Calculated properties

Compound; Case; Theory; Remark; Log10 of the reaction probability per collision from the gas (300 °C, if the layer doesn't block it)
the reaction NH3* → NH2* + H* on Mo(110) precovered with 3.6 Br per nm²; 1.12 nm² cell; harmonic transition-state theory on r2SCAN+rVV10//rev-vdW-DF2; "the same calculation in rev-vdW-DF2 missed its lab check on clean surfaces' barriers; any barrier to entering the layer is left out"; 0.0